Computed values

Within SevenNet-0 (machine-learned potential), Co₂Pd (Immm) (+3% isotropic strain within the (001) plane) (remark: doubtful: it relaxed to a cell whose proportions differ from the given one's by over 8%) is found to have an atomic volume of 13.1 Å^3/atom.
Cd₂SbCl (R3̄m) was studied in AM05, where its atomic volume equals 26.2 Å^3/atom.
Within PET-OMat-S+D3(BJ) (machine-learned potential), MoSTe (R3m) (-1% uniaxial strain parallel to [11̄00]) is found to have an atomic volume of 19.9 Å^3/atom.
Within DFT-PBEsol, ScV₂N₂Br (P6̄m2) is found to have an atomic volume of 12.7 Å^3/atom.